Al4 Au3 Si2 Th2(130) surface (Cmmm) / DFT (r2SCAN) / surface formation energy: 1.43 J/m^2
Ir3 Mg13 (R-3c) / DFT (r2SCAN) / ρ: 4.77 g/cm3 / energy relative to competing phases: 20 meV per atom / cohesive energy per atom: 2.99 eV atom⁻¹ / DOS at EF: 0.52 per eV per atom
Cu2 La3 Sn7 (Cmmm) / r2SCAN, with independent particles / imaginary part of the film's refractive index at 193 nm: 2.25 / n_film(193 nm): 0.94
ordered InSb0.25P0.75 (P-43m) / r2SCAN+rVV10 / ρ: 5.07 g/cm3 / energy relative to competing phases: 43 meV per atom / cohesive energy per atom: 3.27 eV atom⁻¹
Zn3Al2Te6 (R3) / DFT (r2SCAN) / shear modulus: 21 GPa / Young's modulus (Y): 53 GPa
Au2 Pt1 Sn4 (C2/m) / r2SCAN+rVV10, for the best-conducting or the mean polarisation / energy of the first plasmon for the polarisation of highest conductivity or averaged over polarisations: 13.92 eV
alpha-strontium metagermanate / an independent-particle absorption spectrum (r2SCAN, shifted to HSE06's gap) / computed absorption onset offset E_onset − Eg: 0.25 eV / optical birefringence at 589 nm: 0.076 / real part of the complex refractive index at 589 nm: 1.70
Co4 Ge1 Mn3 (I4/mmm) / DFT (r2SCAN) / ΔEf: -0.09 eV atom⁻¹
P14 Sr3 (P21/c) / DFT (r2SCAN) / ρ: 2.85 g/cm3 / energy relative to competing phases: 3 meV per atom / cohesive energy per atom: 3.67 eV atom⁻¹
K2 P2 S6 Sn1 (P-3) / r2SCAN+rVV10 / cell volume per atom: 24.2 Å³ per atom
Mg1 O10 V4 (P-1) / r2SCAN+U / ΔEf: -2.46 eV atom⁻¹
Bi2 O5 Ti1 (Cmc21) / HSEsol / net spin moment: 0.00 μ_B/atom